First-principles data

* cubic Ti₆PdCu (Pm3̄): r2SCAN bulk modulus B 137 GPa